Calculated properties

bare (100) surface of MgO, etch step CH3F(g) → CH3 (on 1 O) + F (on 1 Mg) (CH3F breaking its C-F bond), 1.41 nm² cell
functional: r²SCAN+rVV10
highest occupied level of the slab relative to the vacuum level before reaction: -5.47 eV
lowest unoccupied orbital energy of the initial slab on the absolute vacuum scale: -1.40 eV
change Δp in the outward component of the cell's electric dipole moment from the starting surface to the activated complex: -0.07 e Å

cobalt monosilicide (110) (P2$_{1}$3), outer planes as cut: Co/Co/CoSi/Si at depths of 0.0/0.2/0.9/1.5 Å
functional: optB88-vdW//rev-vdW-DF2
remark: not checked against measurements
workfunction: 4.74 eV
experimental value: CoSi (P213): work function = 4.87 eV (polycrystal)

dinickel silicide (Pnma), H substituting for Ni in an off-center position, the 4c Ni site whose nearest neighbor is Si at 2.29 Å
functional: RPBE + defect scattering theory
remark: not checked against measurements
average residual resistivity per at.% over crystal directions, dilute limit: 11.7 μΩ cm per at.%

copper (Fm$\bar{3}$m), in shear on (111) along [11-2], other stresses relaxed
functional: r2SCAN
Cauchy shear stress at 1.4% shear strain: 0.50 GPa
Cauchy shear stress at 3.5% shear strain: 1.12 GPa
Cauchy shear stress at 7% shear strain: 1.88 GPa
Cauchy shear stress at 10.5% shear strain: 2.27 GPa
Cauchy shear stress at 12.2% shear strain: 2.35 GPa
Cauchy shear stress at 14% shear strain: 2.34 GPa

wurtzite-structure AlN containing 16.7 at.% beryllium and 16.7 at.% hafnium relative to total cations, stress-free, one quasi-random Al32Be8Hf8N48 cell, lowest unconstrained path found for polarization reversal in 48 formula units
functional: HSE06 on r²SCAN+rVV10 geometries
remark: not checked against measurements
polarisation switching barrier: 37.3 meV per formula unit

trigonal lithium metaniobate, interstitial boron (B$_\text{i}$)
functional: HSE06
remark: this charge state isn't settled
r$_{min}$(B–O), charge state q = +3: 1.36 Å
r$_{min}$(B–O), charge state q = +2: 1.35 Å
r$_{min}$(B–O), charge state q = 0: 1.44 Å

Cu_Mo substitutional defect at the coincidence-site interface of tetragonal-phase MoSi$_{2}$(110) and Ti-terminated TiN(111), substituting on the most compressed Mo site, one solute atom per 0.71 nm², matched at 4:9 surface cells, rotated by 0.1°, TiN strained by 0.9% and 0.6%
functional: r2SCAN
remark: not checked against measurements; an idealized interface, with no sites tried inside the TiN
segregation energy relative to a substitutional site in bulk MoSi$_{2}$ (negative = favorable segregation): -0.07 eV

gaseous In(OAc), name: (acetato)indium
functional: ωB97M-V without VV10//ωB97X-D3(BJ)
net dipole moment: 0.55 D

gas-phase electron-impact dissociative ionization e + InF$_{2}$Br → InF$_{2}$⁺ + Br + 2e
functional: ωB97M-V//ωB97X-D3(BJ)
remark: not checked against measurements
thermochemical reaction threshold ΔE(0 K): 12.06 eV

amorphous Si4O5N2, reaction Si-O + NH3 → Si-NH2 + H-O of one molecule with one Si-O bond, mean over 3 typical bonds
functional: rev-vdW-DF2 on r²SCAN+rVV10 geometries
remark: barely checked against measurements; a learned potential made the glass; probably about 0.2 eV too low, to judge by coupled cluster on molecules; at some sites the attacked bond doesn't fully break
TS energy (relative to the isolated molecule and bare glass): 2.29 eV
energy barrier relative to the most stable pre-reaction complex at the bond: 2.13 eV

Ba-doped, O-deficient tetragonal ZrO$_{2}$ (P42/nmc) with Ba on 3.12% of cation sites and compensating vacancies on 1.56% of O sites, clamped to the polar phase's (001) plane at 0% biaxial strain, in its own lowest orientation, one quasi-random Zr31BaO63 cell
functional: r2SCAN
remark: not checked against measurements; the tetragonal cell has distorted in this method
smallest of the three pseudocubic lattice parameters: 5.074 Å
intermediate axis length of the pseudocubic unit cell: 5.132 Å
longest cell edge in the pseudocubic setting: 5.308 Å

MoO$_{2}$Br$_{2}$* + SiH$_{3}$* → MoO$_{2}$Br* + SiH$_{3}$Br* on tetragonal MoSi$_{2}$(112) (Si termination)
functional: r²SCAN+rVV10//rev-vdW-DF2
remark: the same calculation in rev-vdW-DF2 missed its lab check
energy barrier measured from the isolated adsorbed reactants: 1.10 eV

fluorite-type CoSi2 (Fm-3m), Al migration by the vacancy mechanism, path: the lowest for long-range travel, on Co's site, paired with a vacancy of Co
functional: PBEsol
remark: a rival form or path lies close; not checked against measurements
lowest principal value of the elastic dipole difference, saddle point minus orientation-averaged ground state (positive = expansive): 1.5 eV
ΔP$_{2}$ (ΔP$_{1}$ ≤ ΔP$_{2}$ ≤ ΔP$_{3}$), principal values of the saddle-point elastic dipole minus the orientation-averaged ground-state dipole, positive = expansive: 5.2 eV
max. principal value of the migration dipole tensor, transition state minus orientational average of the ground state (> 0 for expansion): 9.1 eV

Ge(100)-(2×1) with two H per dimer, one on each dimer atom, reaction PCl3 → PCl2* + Cl*, 1.28 nm² cell
functional: r²SCAN+rVV10
remark: not checked against measurements; other bonds change too
reaction energy before product desorption, relative to the separated reactants: 0.16 eV

SiMe3(OMe) adsorbed on amorphous SiO2 with 2.1 OSiMe3 and 2.1 OH per nm², coverage 0.69 per nm², intact
functional: rev-vdW-DF2//r²SCAN+rVV10
remark: not checked against measurements; one small patch, and a learned potential made the glass
adsorption energy E$_{ads}$ (negative = exothermic): -0.76 eV

adsorbed AlCl2F on Al/Ni-terminated NiAl(110)
functional: RPBE//rev-vdW-DF2
remark: the same calculation in rev-vdW-DF2 missed its lab check on binding energies
adsorption free energy in the harmonic approximation at 200 °C and 10 Pa: 0.36 eV
adsorption free energy in the harmonic approximation at 300 °C and 10 Pa: 0.62 eV
adsorption free energy in the harmonic approximation at 400 °C and 10 Pa: 0.87 eV